First-principles data

crystal & symmetry & system & method & remark & result \\
\hline
the aqueous cleavage of the Si-N bond of Si(OSiH3)(NH2)2-NHSiH3 (a cluster model of silicon oxynitride) by water & - & 3 further explicit waters, in pure water, associative path & r2SCAN-D4/SMD//B3LYP-D4 & this method missed its lab check; ωB97M-V's Si-N barriers are far below those from measured etch rates & Gibbs free energy barrier at 25 °C (largest rise from the reactants or any preceding minimum) 69.4 kJ mol⁻¹; lg(k/s⁻¹) per bond from Eyring theory in pure H2O at 25 °C 0.6 \\
the gas-phase silylation Al(CH3)2Cl + SiH4 → Al(SiH3)(CH3)2 + HCl & - & - & r2SCAN-D4//ωB97X-D3(BJ) & not checked against measurements; the saddle lies below the separated products & ΔH‡ (298 K, singlet path, vs. separated reactants) 145.0 kJ mol⁻¹ \\
monoclinic HfO$_2$ & - & nitrogen–silicon complex (N$_{\mathrm{O}}$–Si$_{\mathrm{Hf}}$), charge +2, spin 1/2, on the O site with 3 Hf at a mean 2.08 Å, about C1 symmetry, nucleus: Si with 4 O at 1.71 to 1.78 Å and 1 N at 1.82 Å, part of the defect, 1.82 Å from the atom with the most spin & PBEsol on HSE06 geometries & the isotropic part lacks core polarization & ²⁹Si a$_{iso}$ 21.4 MHz; b(²⁹Si) (A∥ = a + 2b) -0.87 MHz \\
sinoite (Si$_2$N$_2$O) & - & substitutional zinc on the silicon site (Zn$_{\mathrm{Si}}$), M$_{tot}$ = 1 μ_B at q = -1, M$_{tot}$ = 0 μ_B at q = -2 & r2SCAN meta-GGA & - & generalized coordinate change ΔQ, charge states -1/-2 0.91 amu^½ Å; max. atomic displacement, -1/-2 0.10 Å \\
Ni$_2$Si & Pnma, #62 & interstitial oxygen (O$_{\mathrm{i}}$), lowest-energy site, O coordinated by 2 Si and 4 Ni & r2SCAN meta-GGA & - & O Bader charge -1.57 e; volume of the O atom's Bader basin 9.0 Å^3 \\
amorphous InGaZnO_x (In/Ga/Zn molar ratio 4/2/3) & - & H atom (of a hydroxyl; nearest O at 0.989 and 1.78 Å; its O has Zn at 1.98 Å (which has 4 O), Zn at 2.05 Å (4 O), Zn at 2.06 Å (4 O)) at interstitial H (charge +1; as a hydroxyl; nearest metals Zn at 2.3 Å, Zn at 2.4 Å, Zn at 2.8 Å, In at 2.9 Å and Zn at 2.9 Å) & HSE06 on r2SCAN geometries & such values missed their lab check, which had only other elements; a learned potential made the glass & nuclear quadrupole coupling constant C_Q of ²H 0.222 MHz; electric field gradient asymmetry parameter 0.05 \\
amorphous SiO$_2$ with a surface OH density of 4.1 nm⁻² & - & etch step (*O)2SiCl2 + HCl(g) + H2O(g) → (*O)SiCl3 + *OH + H2O(g) (HCl breaking the Si-O back bond, with H2O as the proton's relay; once the site has reacted with 1 HCl), reacting Si: initial d(Si-O) = 1.60, 1.61 Å, d(Si-Cl) = 2.02, 2.04 Å, 1.61 Å bond broken, 1.45 nm² supercell & r2SCAN+rVV10 & one patch of a glass that a learned potential made; one site of one small amorphous model; the surface is metastable, as it has a lower form & change in outward dipole moment per cell after the reaction step and removal of any gaseous product, relative to the surface before the step 0.02 e Å \\
bare amorphous InGaZnO4 & - & N atom (bonded to 2 C and Hf, and to Zn of the surface) of intact adsorbed HfCp(NMe2)3, coverage 0.86 per nm² & HSE06 ΔSCF on r2SCAN+rVV10 geometries & not checked against measurements; one small patch, and a learned potential made the glass & ΔE$_B$(N 1s) relative to N bound to one Hf and 2 C in gaseous (C5H5)Hf[N(CH3)2]3 1.39 eV \\
Fe substituting for Se in free-standing monolayer 2H-WSe$_2$ & - & - & r2SCAN+rVV10 & such values missed their lab check & trap level E$_t$ − E$_v$ (0/+) 0.54 eV; trap depth E$_c$ − E$_t$ (0/+) 1.16 eV; position of the +1/0 defect transition level relative to E$_{vac}$ -4.80 eV; trap level E$_t$ − E$_v$ (-/0) 1.54 eV; trap depth E$_c$ − E$_t$ (-/0) 0.16 eV; position of the 0/-1 defect transition level relative to E$_{vac}$ -3.81 eV \\
reaction of Al(CH$_3$CH(CH$_2$)CH$_3$)3* with CuCl* to form Al(CH$_3$CH(CH$_2$)CH$_3$)3Cl* and Cu* on aluminum-terminated θ-CuAl$_2$(001) & - & - & harmonic transition-state theory on optB88-vdW//rev-vdW-DF2 & the same calculation in rev-vdW-DF2 missed its lab check on barriers; the surface itself rearranges; only an estimate, as no saddle converged; further bonds break past the saddle & log10 of the site-normalized backward rate constant in s⁻¹ at unit coverages, 300 °C 1.5 \\
the reaction Ta(NH)I4* → Ta(NH)I3* + I* on N-terminated ε-TaN(10-11) & - & - & RPBE//rev-vdW-DF2 & a reactant or product has no intact minimum & E$_{TS}$ − E$_{IS}$, with the adsorbed reactant as initial state 0.03 eV \\
the gas-phase dissociative electron attachment e⁻ + WSCl2 → WCl2⁻ + S & - & - & ωB97M-V//ωB97X-D3(BJ) & not checked against measurements; a ground state's spin is unsure & thermochemical onset at 0 K 3.30 eV \\
the reaction CH2CHC(O)CHCHC* → CH2CHC(O)CHCC* + H* on Rh(211) & - & - & r2SCAN+rVV10//rev-vdW-DF2 & the same calculation in rev-vdW-DF2 missed its lab check; the slab's lower magnetic state isn't used & E$_{TS}$ − E$_{IS}$, with the adsorbed reactant as initial state 0.83 eV \\
cyclo[C(CH$_2$CH$_3$)(SiCl$_2$)CHCHCHCH]* on Si-terminated IrSi(011) (lattice axes b < a < c) & - & - & optB88-vdW//rev-vdW-DF2 & the same calculation in rev-vdW-DF2 missed its lab check & formation energy with CH$_4$(g), SiH$_4$(g), HCl(g) and H$_2$(g) as reference species 2.49 eV \\
dissociation of CH$_3$NH* into CH$_3$N* and H* on the Si-terminated TiSi(210) surface (lattice parameters b < c < a) & - & - & harmonic transition-state theory on RPBE//rev-vdW-DF2 & - & log10 of the forward rate constant in s⁻¹ at 200 °C 4.5; log10 of the forward rate constant in s⁻¹ at 300 °C 6.1; log10 of the forward rate constant in s⁻¹ at 400 °C 7.1; log10 of the site-normalized backward rate constant in s⁻¹ at unit coverages, 300 °C 2.4 \\
Al(CH$_3$)I$_2$(ads) → Al(CH$_3$)I(ads) + I(ads) on Al-terminated Al$_3$Ta(110) & - & - & r2SCAN+rVV10//rev-vdW-DF2 & this method puts whole depositions too far uphill & reaction energy with each species adsorbed separately 0.29 eV \\
m-ZrO$_2$ & - & substitutional lanthanum on the zirconium site (La$_{\mathrm{Zr}}$), charge +2, spin 3/2, about C1 symmetry, nucleus: Zr with 7 O at 2.01 to 2.35 Å, 6.66 Å from the atom with the most spin & r2SCAN on HSE06 geometries & a lower, rearranged state exists; the isotropic part is numerically unsure by about 3 MHz; the isotropic part lacks core polarization; in a test radical the isotropic part was over 25% off the all-electron value & isotropic ⁹¹Zr HFCC 3.80 MHz \\
amorphous Ga-Zn-O with Ga:Zn = 1:5 & - & O vacancy (charge +1; the missing O was bonded to 1 Ga and 2 Zn; nearest metals Ga at 1.8 Å, Zn at 2.0 Å, Zn at 2.7 Å, Zn at 2.8 Å and Zn at 2.8 Å) & HSE06 hybrid DFT & not checked against measurements; a learned potential made the glass & excess energy over the mean of the next higher and next lower charge states (positive means never the ground state) 0.19 eV \\
trisilylamine adsorbed on bare β-Ga2O3(010) & - & coverage 0.73 × 10¹⁴ cm⁻², molecular state & r2SCAN+rVV10 & the surface is metastable, as it has a lower form; at best metastable, as a reacted form is lower in r2SCAN+rVV10 & sum of the net atomic Bader charges over the adsorbate 0.50 e; E$_{vac}$(after adsorption) − E$_{vac}$(before adsorption) -0.21 eV \\
Ir_2 on Si(100)-(2×1) fully terminated by F at one F per dimer atom & - & putative ground state, reactive adsorption included & DFT (PBEsol) & the same calculation in r2SCAN+rVV10 missed its lab check; an atom lies within the surface; it reacts with the surface, and a lower structure may well be missing & cluster binding energy per atom vs. separated adatoms on the surface (positive = bound) 0.21 eV; formation energy per atom relative to the bulk metal 1.07 eV; mean adsorption energy per atom relative to free atoms (positive = exothermic) 7.30 eV \\
LiRhIn2 & Fm-3m & - & DFT (PBEsol) & not checked against measurements & ballistic conductance per unit area across the (001) plane 0.815 ×10¹⁵ S/m²; ballistic conductance per unit area across the (110) plane 0.779 ×10¹⁵ S/m²; ballistic conductance per unit area across the (111) plane 0.811 ×10¹⁵ S/m²; ballistic conductance per area, mean over all planes 0.801 ×10¹⁵ S/m² \\
the gas-phase insertion Pt(CH3)2(cod) + SiH2 → Pt(SiH2CH3)(CH3)(cod) & - & cod: 1,5-cyclooctadiene & r2SCAN-D4//ωB97X-D3(BJ) & the same calculation in ωB97M-V missed its lab check on transition metals' reaction enthalpies & ΔH$_r$(T = 298 K) -333.3 kJ mol⁻¹ \\
polar orthorhombic (Pca21) Hf$_{0.5}$Zr$_{0.5}$O$_2$ with Lu on 12.5% of the cation sites and Nb on 12.5% of the cation sites & - & unstressed, disorder represented by a single Hf$_{12}$Zr$_{12}$Lu$_4$Nb$_4$O$_{64}$ quasirandom cell & DFT-LDA & not checked against measurements & bulk modulus (Voigt–Reuss–Hill average) 219 GPa; shear modulus (Voigt–Reuss–Hill average) 110 GPa \\
H⁺ attached to O at the 180° (100) DW in polar o-phase ZrO$_2$ (Pca2_1) & - & with the tetragonal pattern reversed and the polar layers in register, charge +1, defect at (0.25, 0.75, 0.25) of the non-polar parent's cell, 3-fold O site, one defect per 51 Å² of wall & r2SCAN on r2SCAN+rVV10 geometries & not checked against measurements; uncorrected for its images' field, which can attract the wall & binding energy of the defect to the domain wall, positive for attraction 0.326 eV; unsigned energy difference of the defect between the two domains 0.003 eV \\